Formula; System; Functional; Remark; Zinc-67 quadrupolar coupling C_Q [MHz]; Asymmetry parameter of the nuclear quadrupole interaction
a-InGaZnO4; "Zn atom (bonded to 3 O; to 4 O without the defect; 2.55 Å from the defect) at an O vacancy holding two H (charge +2; as one H on metal and a hydroxyl; the missing O was bonded to 2 Ga and 1 Zn; nearest metals Ga at 1.8 Å, Ga at 1.9 Å, Zn at 2.5 Å, Zn at 3.9 Å and Ga at 3.9 Å)"; r²SCAN; "such values missed their lab check; a learned potential made the glass"; -51.2; 0.80